The reaction [C4H9S]* + SiH3(NiPr2) → NiPr2* + [C4H9S]SiH3 (SiH3(NiPr2) = (diisopropylamino)silane) at a full inhibitor layer of butanethiol (bound by BuSH → C4H9S* + ½ H2; 6.1 per nm²) on W(110) (clean surface) (lateral cell area 1.48 nm², under 10 Pa of gas) was studied in transition-state theory on optB88-vdW//r2SCAN+rVV10 (remark: not checked against measurements; from a constrained structure, not a true saddle; with estimated vibrations), where its log10[k(250 °C)/s⁻¹] for the adsorbed precursor state reacting equals -67.7. Within transition-state theory on r2SCAN+rVV10, the reaction HfCl4 → HfCl4* (between the inhibitors) at a full inhibitor layer of p-toluidine (bound by toluidine → C7H8N* + ½ H2; 4.0 per nm²), less one molecule per cell, on bare Cu(111) (1.48 nm² cell, gas at 10 Pa) (remark: not checked against measurements; from a constrained structure, not a true saddle; the inhibitors move aside, over an unknown barrier; the top may be a constrained point on the way into the layer; with estimated vibrations) is found to have an activation energy for reaction out of the adsorbed state from the Arrhenius equation at 250 °C of 0.46 eV, a log₁₀ of the Arrhenius prefactor for the surface reaction starting from the adsorbed state, in s⁻¹, at 250 °C of 13.1, a log10[k(250 °C)/s⁻¹] for the adsorbed precursor state reacting of 8.7, a log10 of the rate constant of the reverse reaction in s⁻¹ at 250 °C of -3.8 and a log10 of the reaction probability at 250 °C of -3.6. The reaction C5H13O2Si* + H2O → C5H14O3Si + H* at a full inhibitor layer of trimethoxy(propyl)silane (bound by Si(nPr)(OMe)3 → SiC5H13O2* + CH3O*; 1.7 per nm²) on bare TiN(100) (1.78 nm² cell) was studied in r2SCAN+rVV10 (remark: this method missed its lab check on layers' densities and losses; other bonds change too), where its activation barrier from the adsorbed state equals 1.57 eV, its apparent barrier (transition state vs. separated reactants) equals 0.89 eV and its reaction energy to the fully separated products, referenced to the separated reactants equals 1.34 eV. Within transition-state theory on r2SCAN+rVV10, H2 adsorbed on amorphous MoO3 with 4.1 OH per nm² (a model of molybdenum's native oxide), carrying the product of O-H* + Mo(NtBu)2(NMe2)2 → O-Mo(NtBu)2(NMe2)* + HNMe2 (lateral cell area 1.46 nm², under 10 Pa of gas) (remark: not checked against measurements; one patch of a glass that a learned potential made) is found to have a log10 of the equilibrium fractional coverage by the intact molecule at 250 °C, ignoring reactions of -7.7. Within r2SCAN+rVV10, the reaction MoO2(acac)* + H2 → MoHO2* + Hacac on amorphous Si3N4 with 4.3 NH2 and 4.3 NH per nm², carrying the product of N-H* + MoO2(acac)2 → N-MoO2(acac)* + Hacac (2.33 nm² cell) (remark: one patch of a glass that a learned potential made; the precursor's own reaction is doubtful; the reference surface relaxed to a lower form; the slab has a lower form) is found to have a ΔZPE‡ relative to the separated reactants of 0.13 eV. The reaction O-H* + Hf(NEtMe)4 → O-Hf(NEtMe)3* + HNEtMe (Hf(NEtMe)4 = tetrakis(ethylmethylamido)hafnium) on (101)-oriented α-cristobalite SiO₂ with single ≡Si–OH groups at a surface concentration of 4.9 nm⁻² (lateral cell area 1.63 nm², under 10 Pa of gas) was studied in transition-state theory on r2SCAN+rVV10 (remark: not checked against measurements; an upper limit), where its EA (Arrhenius) for volatile product desorption at 250 °C equals 0.70 eV, its log10 A (s⁻¹) for desorption of the gaseous product at 250 °C equals 19.3 and its decadic logarithm of the rate constant for release of the gaseous product from the surface in s⁻¹ at 250 °C equals 12.5. Within transition-state theory on r2SCAN+rVV10, the reaction [C6H17N2Si]* + TiCl4 → Cl* + [C6H17N2Si]TiCl3* at a full inhibitor layer of bis(dimethylamino)dimethylsilane (bound by SiMe2(NMe2)2 → SiC6H17N2* + ½ H2; 1.9 per nm²) on Ru(0001) (clean surface) (lateral cell area 1.57 nm², under 10 Pa of gas) (remark: not checked against measurements; from a constrained structure, not a true saddle; the adsorbed precursor is ionized, so this holds only at about one per cell; with estimated vibrations) is found to have a log₁₀ of the Arrhenius prefactor for the surface reaction starting from the adsorbed state, in s⁻¹, at 250 °C of 11.7 and a log10[k(250 °C)/s⁻¹] for the adsorbed precursor state reacting of 8.5. Within r2SCAN+rVV10, the reaction Ru(dmbd)(CO)3 → Ru(dmbd)(CO)2* + CO (Ru(dmbd)(CO)3 = tricarbonyl(2,3-dimethylbutadiene)ruthenium) on amorphous HfO₂ with 6.7 × 10¹⁴ F atoms/cm² (1.19 nm² of surface per supercell) (remark: one patch of a glass that a learned potential made; the slab has a lower form) is found to have a length of the new Ru-F bond in the product of 2.28 Å.